- Cd5Pb3Te8 (space group Cm): PET-OMAD-S (machine-learned potential) bulk modulus 23 GPa
- KCdF3 (space group Pm-3m), on the lattice of KMnF3: SevenNet-0 (machine-learned potential) bulk modulus 112 GPa
- ScPb2SbO6 (space group P4/mmm): r2SCAN+rVV10 bulk modulus 165 GPa
- CoNiAl2 (space group R3m): PET-OMat-S (machine-learned potential) bulk modulus 129 GPa
- MnFe2PtPd8 (space group Pmm2): PET-OMat-S (machine-learned potential) bulk modulus 152 GPa
- Na2Au4CdS4 (space group Ibam): PET-MAD-S 1.6 (machine-learned potential) bulk modulus 33 GPa
- Al6TeO12 (space group R-3): DFT-PBEsol bulk modulus 223 GPa
- Mg3GaN (space group Pm-3m): DFT-r2SCAN bulk modulus 84 GPa
- NaCu2 (space group Fd-3m): MACE-MPA-0 (machine-learned potential) bulk modulus 56 GPa
- HfB2 (space group P6/mmm), keeping the TiB2 lattice: DFT-PBE bulk modulus 439 GPa [observed: unstrained HfB2 (P6/mmm): bulk modulus = 210 GPa (298 K, derived from measured Young's and shear moduli; common value for TiB2, ZrB2 and HfB2)]
- InP: GFN1-xTB (tight binding) bulk modulus 68 GPa [observed: bulk modulus = 71 GPa (cubic)]
- ScInN2 (space group P4/mmm): DFT-PBE bulk modulus 177 GPa
- inverse perovskite Ca3PbO, at a pressure of 1 GPa: PW91 bulk modulus 59 GPa
- Al3SbAs2 (space group P3m1): MACE-MPA-0 (machine-learned potential) bulk modulus 67 GPa
- Cd4TeSe3 (space group P-43m), keeping the Hg4TeSe3 lattice: DFT-PBEsol bulk modulus 44 GPa
- Ti (space group Fm-3m): DFT-PBEsol bulk modulus 117 GPa [observed: Ti (P63/mmc): bulk modulus = 105.1 GPa (300 K)]
- ScInGaN3 (space group P3m1): PET-MAD-S 1.6 (machine-learned potential) bulk modulus 147 GPa
- Li2InAl (space group Fm-3m), on the lattice of Li2AgAl: DFT-PBE bulk modulus 62 GPa
- SnPbSi6 (space group P-42m): SevenNet-l3i5 (machine-learned potential) bulk modulus 56 GPa
- TiTaMo2 (space group Imm2): SevenNet-0 (machine-learned potential) bulk modulus 207 GPa
- Fe3Co2Pd (space group P-3m1): MACE-MPA-0 (machine-learned potential) bulk modulus 190 GPa
- TiNbCu4Al2 (space group P4/mmm): PET-OMat-S (machine-learned potential) bulk modulus 141 GPa
- ZnMgBr2I2 (space group Pmm2): MACE-MPA-0+D3(BJ) (machine-learned potential) bulk modulus 15 GPa
- AgHgN (space group P-6m2): SevenNet-l3i5 (machine-learned potential) (remark: doubtful: the cell is unstable against strain in DFT) bulk modulus 73 GPa